Simulation summary

| crystal | space group | functional | r2SCAN band gap before spin-orbit correction [eV] |
|---|---|---|---|
| calcium vanadium fluoride CaVF₇ | P2₁/m, monoclinic | r²SCAN | 2.85 |
| potassium sodium yttrium chloride KNa₂YCl₆ | R3, rhombohedral | r²SCAN | 5.91 |
| thallium indium fluoride TlIn₃F₁₀ | Pmma, orthorhombic | r²SCAN | 4.28 |
| potassium niobium thallium arsenide K₆NbTlAs₄ | Pnma, orthorhombic | r²SCAN | 1.51 |
| (H₃O)In(HPO₃)₂ | P6₃mc, hexagonal | r²SCAN | 4.77 |
| calcium zirconium tungsten nitride Ca₃Zr₃WN₈ | R-3m, rhombohedral | r²SCAN | 0.75 |
| C₃H₃InO₆ | P6₃, hexagonal | r²SCAN | 5.49 |
| In₁₁Sb₃O₂₄ | P1, triclinic | r²SCAN | 1.70 |